Crystal & Space group & System & Theory & Remark & Result \\
\hline
Al(CH3CH(CH2)CH3)(EtCp) adsorbed on Al-terminated RuAl(100) & - & - & rev-vdW-DF2 & this method missed its lab check & formation energy referenced to solid Al and gas-phase CH₄ and H₂ 8.22 eV \\
gas-phase reaction CHI3 → CHI2 + I & - & - & PBE0-D3(BJ) & - & BDE_298 178.0 kJ mol⁻¹; reaction entropy at 298 K and 1 bar 146 J/(mol K) \\
β-Si₃N₄ & - & Si-on-N antisite adjacent to an interstitial O atom, charge -1, on the N site with 3 Si at 1.73 to 1.74 Å, atom: Si with 1 O at 1.64 Å and 3 Si at 2.13 to 2.14 Å, part of the defect & HSE06 ΔSCF on r2SCAN geometries & such values missed their lab check; the frozen core may make Si's shifts 10 to 20% too large & ΔEB(Si 2p) relative to the perfect crystal -4.11 eV \\
ZrO₂:Gd (Pca2₁, 6.25% cation-site substitution, 1.56% of O sites vacant for charge balance) & - & (001) film at +2% biaxial strain, one quasi-random Zr30Gd2O63 cell, lowest unconstrained path found for polarization reversal in 32 formula units & GGA-PBEsol & not checked against measurements; the path passes a structure below both polar states & polarization switching barrier 10.1 meV per formula unit \\
Si & - & substitutional Sn dopant adjacent to an interstitial N atom, charge 0, Cs symmetry, local vibrational mode: the 3rd highest of 3, mostly of atoms other than the defect's N & r²SCAN & - & harmonic vibrational frequency 539 1/cm; harmonic frequency calculated in the 64-atom host supercell with one k-point 544 1/cm \\
isolated slab with 5 metal-atom layers built from bulk P42/nmc Hf₀.₅Zr₀.₅O₂ in the (101) orientation & - & indexed on a 3.6 × 3.6 × 5.2 Å cell, Hf and Zr in alternate planes, at -3% biaxial strain, bare & r2SCAN+rVV10 & not checked against measurements & surface energy per unit area (mean of both faces, relative to the equally strained crystal) 1.39 J m⁻²; E_rel (ref. bulk m-phase, P21/c, at zero strain) 475.5 meV per cation; bulk energy difference ΔE (equally strained parent crystal minus unstrained monoclinic P21/c) 106.5 meV per cation; vacuum-level shift on going from the negatively to the positively polarised face -0.56 eV \\
slab model of the orthorhombic Pca21 HfO₂ (001) surface (free-standing, 6 cation layers) & - & polar axis c, with 2 NH3 taken up on each face per 26 Å² cell, faces named by its polarization as cut & r2SCAN+rVV10 & not checked against measurements & relative energy of the parent bulk polymorph, referenced to bulk monoclinic P21/c 44.8 meV per cation \\
AlNi & No. 221 & slip by 1/2[11̄1] on the (110) plane, under 2% tensile biaxial strain in the plane & LDA on r2SCAN geometries & not checked against measurements; the energy rises all the way to the end & unstable stacking fault energy γ_usf with in-plane relaxation also allowed 854 mJ/m² \\